DFT results

Compound & Theory & Remark & 0 K dissociation energy [eV] \\
\hline
gas-phase F-loss channel [GeOF$_{2}$]⁺ → [GeOF]⁺ + F & ωB97M-V//ωB97X-D3(BJ) & not checked against measurements & 3.41 \\
reaction TiCl$_{4}$(OH$_{2}$)⁺(g) → TiCl$_{4}$(g) + H$_{2}$O⁺(g) & ωB97M-V//ωB97X-D3(BJ) & not checked against measurements & 2.74 \\